DFT results

According to TPSS, tetragonal Al2AsBi(110) surface (I-42d) (8.5 Å thick film) has a CBM depth below vacuum of 4.0 eV.
According to HSE, a neutral Bi antisite on the Ca site (Bi_Ca) (site 2 of 2) in rhombohedral Ca2SnBiO6 (R3) (30-atom cell, chemical potentials of the pure elements) (remark: doubtful: it includes the strain energy of another functional's geometry) has an E_form of 3.2 eV.
According to GGA-PBEsol, monoclinic BiAsTe3 (P2_1/m) has a K_0 of 28 GPa.
According to r²SCAN, tetragonal Cu2ZnGaTe4 (I-42m) has a unit-cell edge length a of 5.955 Å and a unit-cell edge length c of 12.16 Å.
At the HSE level, a neutral native La interstitial (La_i) in orthorhombic SrLaAg10 (Pmmm) (24-atom cell, chemical potentials of the pure elements) (remark: doubtful: it includes the strain energy of another functional's geometry) shows an E_form of 1.7 eV.
According to GGA-PBEsol, trigonal Hf2ZrC2N(11-20) surface (P3m1) (4.9 Å thick film) has a mean density of states in a window of roughly ±0.2 eV centred on E_F of 0.457 states/eV per atom.
According to GAM, a neutral native In interstitial (In_i) in tetragonal Ca2InBi5 (I4/mmm) (32-atom cell, chemical potentials of the pure elements) (remark: doubtful: it includes the strain energy of another functional's geometry) has an E_form of 3.3 eV.
At the GGA-PBEsol level, a (100)-oriented film of V6Mo (parent-cubic {332} orientation, with a thickness of about 9 Å) shows a mean density of states in a window of roughly ±0.2 eV centred on E_F of 1.377 states/eV per atom.